{"formula": "Si", "case": "C–O defect pair (C_{Si}–Oᵢ), charge 0, Cs symmetry, local vibrational mode: the 2nd highest of 5", "xc": "r2SCAN", "harmonic vibrational frequency [cm-1]": 687, "harmonic frequency calculated in the 64-atom host supercell with one k-point [cm-1]": 684, "ω_harm (¹²C → ¹³C at the defect's C) [cm-1]": 669, "harmonic frequency with one ²⁸Si atom 1.61 Å from the defect's O replaced by ³⁰Si [cm-1]": 684}
{"formula": "Q³ α-cristobalite SiO₂(101) surface (4.9 SiOH nm⁻²)", "case": "band of the O-H stretch of weakly hydrogen-bonded OH bonded to Si (2 modes per cell) at the reacting site before the step O-H* + SiMe2(NMe2)2 → O-SiMe2(NMe2)* + HNMe2, 1.6 nm² per periodic cell", "xc": "rev-vdW-DF2", "remark": "such values missed their lab check in r2SCAN+rVV10", "intensity-weighted mean harmonic frequency [cm-1]": 3539}